First-principles data

DFT-r2SCAN gives an excess K atom in non-crystalline SrTiO3 (q = +1, ensemble mean over amorphous models, lowest-energy site in each) (remark: a learned potential made the glass) a Bader charge of K of 0.82 e and a net spin moment of 0 μB.

r²SCAN+rVV10 gives one K atom on free-standing monolayer 1T-SnS2 with one S vacancy in the upper face (where it lands from above) a Bader charge of K of 0.89 e, a Hirshfeld moment of K of 0.01 μB, a net spin moment of 1 μB, a shortest K-S distance of 3.20 Å and a shortest K-Sn distance of 3.69 Å.

DFT-r2SCAN predicts that an extra K atom in amorphous Y2O3 (charge +1, mean over cells) (remark: a learned potential made the glass) has a Bader charge of K (at the start of migration) of 0.77 e, a net spin moment (at the start of migration) of 0 μB, a distance from K to its nearest atom (at the start of migration) of 2.51 Å and a strain energy of the glass (at the start of migration) of -0.66 eV.

DFT-r2SCAN predicts that an excess K atom in non-crystalline La2O3 (q = +1, mean over supercells) (remark: a learned potential made the glass; a saddle is unconfirmed) has a Bader charge of K (at the transition state of migration) of 0.77 e, a net spin moment (at the transition state of migration) of 0 μB, a distance from K to its nearest atom (at the transition state of migration) of 2.39 Å and a strain energy of the glass (at the transition state of migration) of 1.41 eV.

DFT-r2SCAN predicts that an extra K atom in OSG (SiCOH) with a methyl group on every Si (q = +1, mean over supercells) (remark: the glass is a bond-switching model) has a Bader charge of K (at the start of migration) of 0.89 e, a net spin moment (at the start of migration) of 0 μB, a distance from K to its nearest atom (at the start of migration) of 2.67 Å and a strain energy of the glass (at the start of migration) of 0.43 eV.

r²SCAN+rVV10 gives one K atom on free-standing monolayer 1H-MoS2 with two neighbouring empty S columns (where it lands) a Bader charge of K of 0.89 e, a Hirshfeld moment of K of 0.00 μB, a net spin moment of 1 μB, a shortest K-S distance of 3.38 Å and a shortest K-Mo distance of 3.67 Å.

r²SCAN+rVV10 predicts that one K atom on a free-standing octahedral (1T) ZrS2 monolayer missing one S atom from the upper face and a nearest S atom from the lower face (at the relaxed adatom position) has a Bader charge of K of 0.90 e, a shortest K-S distance of 3.15 Å and a shortest K-Zr distance of 3.86 Å.

r²SCAN+rVV10 gives an isolated K atom on unsupported graphene with a 21.8° tilt GB made up of five- and seven-membered rings (at the relaxed adatom position) a Bader charge of K of 0.91 e and a shortest K-C distance of 2.92 Å.

r²SCAN+rVV10 predicts that lone K atom on a substrate-free h-BN monolayer having a single vacancy at an B site (at the relaxed adatom position) has a Bader charge of K of 0.88 e, a Hirshfeld moment of K of 0.01 μB, a net spin moment of 2 μB and a shortest K-N distance of 2.66 Å.

r²SCAN+rVV10 predicts that one K atom on free-standing monolayer 1H-WSe2 with two neighbouring Se vacancies in the upper face (where it lands from below) has a Bader charge of K of 0.89 e, a Hirshfeld moment of K of 0.00 μB, a net spin moment of 1 μB and a shortest K-Se distance of 3.19 Å.

DFT-r2SCAN predicts that one K atom inserted into an a-C:H network containing 36% hydrogen (q = 0, mean over supercells) (remark: the glass is a bond-switching model; charge or spin leaves the guest in some cells; an electronic state is unsure) has a Bader charge of K (at the start of migration) of 0.84 e, a net spin moment (at the start of migration) of 1 μB, a distance from K to its nearest atom (at the start of migration) of 2.62 Å and a strain energy of the glass (at the start of migration) of -0.03 eV.

r²SCAN+rVV10 gives single K adatom on a free-standing pristine InSe monolayer (at the relaxed adatom position) a Bader charge of K of 0.88 e and a shortest K-Se distance of 3.24 Å.

r²SCAN (VASP) gives interstitial K at the extrinsic stacking fault on (111) in Ge (space group Fd-3m) (charge +1) a Bader charge of K (on the lowest site in or beside the fault) of 0.6 e, a shortest K-Ge distance (on the lowest site in or beside the fault) of 2.809 Å, a Bader charge of K (far from the fault) of 0.6 e and a shortest K-Ge distance (far from the fault) of 2.695 Å.

DFT-r2SCAN predicts that an extra K atom in amorphous Ta2O5 (charge +1, mean over cells) (remark: a learned potential made the glass) has a Bader charge of K (at the transition state of migration) of 0.83 e, a net spin moment (at the transition state of migration) of 0 μB, a distance from K to its nearest atom (at the transition state of migration) of 2.39 Å and a strain energy of the glass (at the transition state of migration) of 1.79 eV.